Calculated properties

Compound; Space group; System; Theory; Result
RbNa2MnO4; No. 82; -; rMS-RPBEl; largest spin moment on one atom 1.594 μB
FePdSe4; No. 12; uud spin arrangement; rev-vdW-DF2; "largest spin moment on one atom 1.191 μB; density of states within about 0.4 eV of the Fermi level 0.705 states/eV per atom; spin polarisation near the Fermi level -14.85 %"